Task: estimate the DFT-PBEsol result for Mn4SiV3 [No. 166] (-1% uniaxial strain along [1-100]).
Answer: cell volume per atom 11.2 Å³/atom

Task: estimate the PET-OMat-S+D3(BJ) (machine-learned potential) result for SSb2Se2 [No. 12] (at 0.5 GPa).
Answer: cell volume per atom 25.8 Å³/atom

Task: estimate the DFT-r2SCAN result for Cd2OSe [No. 129].
Answer: cell volume per atom 19.0 Å³/atom

Task: estimate the DFT-HSE06 result for CaHfO6Pb2 [No. 216] (remark: doubtful: two programs disagree under PBEsol).
Answer: cell volume per atom 14.2 Å³/atom

Task: estimate the PET-OMAD-S (machine-learned potential) result for Al2In2NPAs2 [C2].
Answer: cell volume per atom 21.0 Å³/atom

Task: estimate the HSE06+D3 result for C6H10Cl4N4Pd [No. 2].
Answer: cell volume per atom 12.8 Å³/atom

Task: estimate the DFT-HSE06 result for Mg2Cd2TeSe3 [P1].
Answer: cell volume per atom 29.2 Å³/atom

Task: estimate the PBEsol+U result for CaCu2O2 [I41/amd].
Answer: cell volume per atom 12.8 Å³/atom

Q: What does DFT-r2SCAN give for Hg3MgSe3Te [No. 38]?
A: The cell volume per atom is 30.3 Å³/atom.

Q: What does DFT-r2SCAN give for BaGeLi2S4 [No. 121]?
A: The cell volume per atom is 22.5 Å³/atom.

Task: estimate the PET-OMat-S (machine-learned potential) result for Cr2GeMo [No. 40].
Answer: cell volume per atom 13.2 Å³/atom

Q: What does CHGNet 0.3.0 (machine-learned potential) give for Fe14AlSn [Cmmm] (+1% biaxial strain in the (010) plane)?
A: The cell volume per atom is 12.3 Å³/atom.

Q: What does rVV10 give for C6H9GaF3NO [No. 14]?
A: The cell volume per atom is 9.7 Å³/atom.

Task: estimate the DFT-r2SCAN result for HfNiGe2 [Pmn21] (-3% biaxial strain in the (100) plane).
Answer: cell volume per atom 15.4 Å³/atom

Q: What does DFT (LDA) give for CoMnPtTi [No. 47] (remark: doubtful)?
A: The cell volume per atom is 12.3 Å³/atom.

Task: estimate the PET-OMat-S (machine-learned potential) result for TiV3Mn4 [C2/m].
Answer: cell volume per atom 12.2 Å³/atom